PBEsol on HSE06 geometries run on Si2N2O (Cmc2_1, No. 36), vanadium at the Si position, charge -1, spin 1, about C1 symmetry, nucleus: Si with 1 O at 1.63 Å and 3 N at 1.68 to 1.74 Å, 3.06 Å from the atom with the most spin finished: site spin magnetisation (Voronoi-cell integration) = 0.009 electrons
rev-vdW-DF2 run on H loss from cyclic CH(CH2CH3)CH2CH2CH2CH2* to cyclic C(CH2CH3)CH2CH2CH2CH2* and adsorbed H on Al-terminated Ni2Al3(10-11) (remark: this method missed its lab check) finished: Ea from the adsorbed reactant = 1.54 eV, energy of the activated complex relative to the reactant in the gas phase = 0.96 eV
r2SCAN+rVV10 run on polar orthorhombic (Pca21) ZrO2 with N on 3.12% of the anion sites and compensating vacancies on 1.56% of the O sites, (111) film at -2% biaxial strain, Zr32O61N2 cell, uniform polarization reversal with the polar and spacer layers swapping roles (remark: not checked against measurements) finished: activation barrier for ferroelectric switching = 51.7 meV per formula unit, ΔE(reversed − initial), same dopant site occupancy = 42.1 meV per formula unit, spontaneous polarization Ps (half the switched charge along c) = 54.1 μC/cm2, spontaneous polarization in the film thickness direction = 32.3 μC/cm2
DFT (PBEsol) run on o-ZrO2 (Pca2₁, polar) with 3.12% of O sites vacant and uncompensated, clamped to the polar phase's (001) plane at -2% biaxial strain, in its own lowest orientation, Zr32O62 cell (remark: not checked against measurements) finished: pseudocubic lattice parameter, shortest axis = 4.951 Å, length of the middle pseudocubic axis = 5.149 Å, longest pseudocubic lattice parameter = 5.267 Å